Calculated properties

## hexagonal GaCuHf (P63/mmc), DFT-r2SCAN optimised crystal structure
DFT (r2SCAN) results
remark: the lattice has imaginary phonons at 295 K in one or more functionals
average Fermi velocity: 5.25 ×10⁵ m/s

## aqueous half-reaction [Cu(C5H7O2)(H2O)4]⁺ + e⁻ ⇌ [Cu(C5H7O2)(H2O)] + 3 H2O, ligand, in any protonation state: acetylacetonate
PBE0-D3(BJ)/SMD//B3LYP-D4 with no outer waters and a literature proton hydration energy results
remark: the same calculation in ωB97M-V/SMD missed its lab check; the method's mean absolute error on like measurements is 0.38 V
standard half-cell reduction potential versus SHE: 0.01 V

## alpha-quartz silicon dioxide (P3221), F_O-P_Si complex, charge -1, spin 1/2, about C1 symmetry, nucleus: O with 1 Si at 1.60 Å and 1 P at 1.74 Å, 1.74 Å from the atom with the most spin
hybrid DFT (HSE06) results
remark: this charge is never the stable one
isotropic hyperfine interaction with the oxygen-17 nucleus: -135 MHz
b(¹⁷O) in A∥ = a + 2b: -18.3 MHz
¹⁷O NQCC: -6.10 MHz
quadrupole asymmetry parameter: 0.33
net unpaired spin inside the atomic Voronoi polyhedron: 0.121 electrons
atomic s spin population ρs (PAW sphere): 0.015 electrons

## gas-phase reaction cyclo[C(CH(CH3)2)CH2CH2CH(CH3)CH2CH] → cyclo[C(CH(CH3)2)CHCH2CH(CH3)CHCH] + H2
transition-state theory on ωB97M-V//PBE0-D3(BJ) with Lindemann falloff results
remark: this method missed its lab check on main-group rates
log10 of the pressure-dependent rate constant in s⁻¹ at 300 °C and 100 Pa of N2: -11.3

## clean c-TaN(100) with a distorted structure, surface Ta atom (bonded to 5 N, and to O of the adsorbate; 0.1 Å below the adsorbate-free surface's top heavy atom) beside reacted N2O (split into N2 (on Ta) and O (on Ta)), at a coverage of 0.65/nm²
PBEsol ΔSCF on r²SCAN+rVV10 geometries results
remark: its lab check passed, but had no case like this; the thin slab distorts; the surface is metastable, as it has a lower form; the slab is probably too thin, so it may be 0.4 eV off; its calibration, in a metal, may not carry over; other products may be lower
Ta 4f7/2 core-level binding energy relative to EF (calibrated against one experimental peak): 24.35 eV

## beta-gallia (C2/m), O vacancy, fourfold-coordinated O site, neutral charge state
DFT (r2SCAN) results
remark: a lower structure may have been missed; this charge state may not be the stable one
distance from the vacancy to the nearest Ga atom: 1.54 Å
separation between the vacant lattice site and the 2nd closest neighboring gallium atom: 1.98 Å
Ga–vacancy separation for the 3rd to 4th closest Ga atoms: 2.17 Å

## a-Si3N4 slab terminated by NH2 (4.3 nm⁻²) and NH (4.3 nm⁻²), reaction [C4H11N]* + MoCl5 → [C4H11N]·MoCl5 at a full inhibitor layer of butylamine (bound by BuNH2 → C4H11N*; 1.7 per nm²), less one molecule per cell,, lateral cell area: 1.16 nm²
rev-vdW-DF2//r²SCAN+rVV10 results
remark: not checked against measurements; its edge-sharing tetrahedra may be unusually reactive; one patch of a glass that a learned potential made; the slab has a lower form
apparent activation energy relative to the separated reactants: 0.33 eV
activation barrier from the adsorbed state: 2.08 eV
ΔE_rxn (separated reactants → adsorbed products): -0.24 eV
E(separated products) − E(separated reactants): 0.81 eV

## rock-salt magnesia, Cu_i defect
DD-RSH-CAM results
nearest-neighbour Cu–O distance, charge state +2: 1.79 Å
nearest-neighbour Cu–O distance, charge state +1: 1.94 Å
nearest-neighbour Cu–O distance, charge state 0: 2.01 Å
nearest-neighbour Cu–O distance, charge state -1: 2.13 Å

## ferroelectric Pca2_1 Hf0.5Zr0.5O2(111) film sandwiched between Ru(0001) electrodes under short-circuit conditions, 6 cation planes thick, ordered alloy, hcp Ru strained to fit the film, abrupt single-domain model, polarization counted from cubic fluorite, with Ta in place of all the outermost cations and 1/2 O added for each outermost cation at its top interface
r²SCAN+rVV10 results
remark: not checked against measurements
ΦBn(P↑) − ΦBn(P↓), averaged over both interfaces: -0.14 eV
energy difference between polarization states (up minus down): -0.45 J m-2
top-electrode voltage needed to cancel the built-in energy bias between the two polarities, to first order: 0.67 V

## (3-aminopropyl)triethoxysilane adsorbed on Ru(0001), with a quarter layer of O in hcp hollows (2×2), coverage 0.57 per nm², intact
vdW-DF2 results
closest bonding distance of adsorbate N to surface Ru: 2.35 Å

## rhombohedral HfO2 (111) slab model (space group R3, No. 146, 5 cation layers, no substrate), indexed on a 5.1 × 5.1 × 5.1 Å cell, 1×2 cell, with 1 × (O²⁻ added on the positive face and O²⁻ taken off on the negative face) per 88 Å² cell, faces named by its polarization as cut
r²SCAN+rVV10 results
remark: not checked against measurements; the film left that phase as it relaxed, and what it became depends on the search
⟨dM–O⟩ for μ_2-O at the negative polar surface: 2.00 Å
mean atoms-in-molecules (AIM) charge per O atom bonded to 2 cations at the negative (P−) polar face: -1.27 e
⟨dM–O⟩ for μ_3-O at the negative polar surface: 2.14 Å
mean atoms-in-molecules (AIM) charge per O atom bonded to 3 cations at the negative (P−) polar face: -1.33 e
⟨dM–O⟩ for μ_4-O at the negative polar surface: 2.17 Å
mean atoms-in-molecules (AIM) charge per O atom bonded to 4 cations at the negative (P−) polar face: -1.34 e

## cubic RuAl (ruthenium monoaluminide) (Pm-3m), Mg_Al defect
DFT (r2SCAN) results
remark: not checked against measurements
E_sol(Mg), μ_Mg = E_bulk(Mg), μ_Al = E_bulk(Al): 1.94 eV

## CH3CH2OH + Si(O)(OSiH3)3 → CH2CH2OH + Si(OH)(OSiH3)3 transition state (gas phase), doublet path; second reactant: a molecular model of a non-bridging oxygen, which is an Si-O radical; surface modeled: silica
ωB97X-D3(BJ) results
breaking C–H bond length: 1.18 Å
MBO(C–H) for the breaking bond: 0.77
distance between the O and H atoms of the bond being made: 1.41 Å
BO_Mayer(O–H) of the forming bond: 0.24

## single gas-phase pair of neutral Cl and Ar atoms, lowest-energy electronic solution found, head-on encounter, energy as ECM
scalar-relativistic MP2 results
remark: not checked against measurements
distance of closest approach at 1000 eV: 0.4473 Å

## intermediate of the gas-phase reaction Al(CH3CH(CH3)O)(CH3)2 + cyclo[OSiH2OSiH2OSiH2OSiH2] → Al(OSiH2OSiH2OSiH2OSiH2OCH(CH3)2)(CH3)2, singlet, with both the old and the new bonds; second reactant: a molecular model of a siloxane ring of four Si; surface modeled: silica
ωB97X-D3(BJ) results
molar entropy at 298 K and 1 bar referenced to the isolated reactants: -217.8 J/(mol K)
total Hirshfeld charge of the reactant 1 fragment: 0.06 e

## reaction ZnCl(OSiH3)(g) + e⁻ → ZnCl⁻(g) + SiH3O(g)
CCSD(T)//ωB97X-D3(BJ) results
remark: not checked against measurements
thermochemical threshold Eth(0 K): 2.47 eV